Calculated properties

crystal & space group & case & method & remark & result \\
\hline
bimolecular gas-phase exchange SnCl$_4$ + SiF$_4$ → SnCl$_3$F + SiClF$_3$ & - & - & ωB97X-D3(BJ) & - & Δ‡S at 298 K and 1 bar (singlet PES, referenced to separated reactants) -153.9 J/(mol K); vibrational zero-point component of Δ‡H on the singlet PES referenced to the separated reactants 1.6 kJ/mol \\
Ru & P6$_3$/mmc & ordered alloy formed by replacing 1 out of every 16 Ru atoms with Te, modeled as electrically neutral Ru$_{15}$Te in a P$\bar{6}$m2 cell & DFT-PBEsol & - & mean a-axis lattice parameter in terms of the host cell 2.712 Å; mean cell parameter c, normalised to the host cell 4.302 Å \\
RuO$_4$* → RuO$_3$* + O* on H-precovered, Al-terminated RuAl(100) (16.7 H/nm²) & - & surface cell area 1.07 nm² & r2SCAN+rVV10//rev-vdW-DF2 & the same calculation in rev-vdW-DF2 missed its lab check on clean surfaces' barriers; the surface itself rearranges; the layer rearranges into a higher form than its reference, and a lower one may exist; the saddle has no imaginary mode on a rigid slab & activation energy (E$_a$) relative to the adsorbed reactant state 1.02 eV \\
a Si dangling bond (backed by one Ge, one O and one Si) near the interface of SiO2 on Si0.5Ge0.5(001) strained to Si & - & 0.7 Å into the Si0.5Ge0.5 from interface 2, total charge 0, reaction: Si-H + HF → Si-F + H2 & DFT-r2SCAN & one path at one site in one model; the products have a lower arrangement; not checked against measurements & E$_{FS}$ relative to isolated neutral passivated site + HF(g) -0.45 eV \\